Calculated properties

We ran r²SCAN+rVV10 on tetragonal K2UCl6 in I4/mmm, no. 139 (remark: the magnetic order is undecided) and found that its maximum on-site magnetic moment is 1.89 Bohr magnetons, its μ_0M is 0.00 T and its energy gain of the FM state over the most stable alternative spin configuration is 0.0 meV per magnetic atom.